Simulation summary

MnNa2PuS4 in P2/m | r2SCAN | density of states effective mass for electrons: 20 m_0 | 300 K effective density of conduction-band states NC: 2.3e+21 cm^-3 | E(next same-spin CB) − E(lowest CB): 0.00 eV | mh*: 1.4 m_0 | hole DOS mass mdh: 1.6 m_0 | effective density of states in the valence band at 300 K: 5.1e+19 cm^-3